Computed values

With transition-state theory on optB88-vdW//r²SCAN+rVV10, we obtain for MoF6 adsorbed on a full inhibitor layer of ethanol (bound by EtOH + OH* → C2H5O* + H2O; 3.4 per nm²) on amorphous SiO2 with 4.1 OH/nm² (1.45 nm² slab cell, gas phase at 10 Pa) (remark: not checked against measurements; one patch of a glass that a learned potential made; the slab has a lower form; with estimated vibrations) a log10 θeq of the intact molecule at 400 °C, neglecting reactions of -8.5.